Task: estimate the r2SCAN on r2SCAN+rVV10 geometries result for the adsorbed product of the step OH* + MeSO3H → O3SMe* + H2O on α-cristobalite SiO2(101) surface with 4.9 single silanol groups per nm² (θ = 0.61 nm⁻²) (remark: the product may have lower forms).
Answer: ΔE_vac (adsorbate-covered minus adsorbate-free surface) -0.13 eV